Calculated properties

With r2SCAN+rVV10, we obtain for Sc2Cr2Se3S3 in No. 146 a theoretical bandgap energy of 0.68 eV.
With G0W0 with spin-orbit coupling, we obtain for the cesium thallium iodide CsTl3I4 in No. 221 a theoretical bandgap energy of 3.38 eV.